DFT results

Crystal, Symmetry, Method, Result, experiment
ordered Sn0.5Ge0.25Si0.25, "I-42d, #122", hybrid DFT (HSE06), calculated direct band gap 0.59 eV, -
Be2SiC2, "Ibca, #73", hybrid DFT (HSE06), calculated direct band gap 1.65 eV, -
ZnPCl, "P63/mmc, #194", r2SCANh, calculated direct band gap 0.87 eV; density 3.43 g/cm³; energy above the lowest-energy combination of other phases 127 meV per atom, -
SrTa2O6, "P-31m, #162", r2SCANh, calculated direct band gap 5.85 eV; calculated Eg^SOC 5.81 eV; density 7.01 g/cm³; energy above the lowest-energy combination of other phases 35 meV per atom, "SrTa2O6 (orthorhombic, Pnma): band gap = 4.4 eV"
KLi3Lu4Si4O16, "P1, #1", r2SCANh, calculated direct band gap 6.08 eV; density 5.48 g/cm³; energy above the lowest-energy combination of other phases 34 meV per atom, -
Al2SeO6, "P321, #150", hybrid DFT (HSE06), calculated direct band gap 4.60 eV; calculated Eg^SOC 4.60 eV, -
BaRe2O8, "I-4, #82", hybrid DFT (HSE06), calculated direct band gap 5.56 eV, -
Ba6Cu3Sn3SbSe16, R3c, hybrid DFT (HSE06), calculated direct band gap 1.65 eV; density 5.18 g/cm³; energy above the lowest-energy combination of other phases 5 meV per atom, -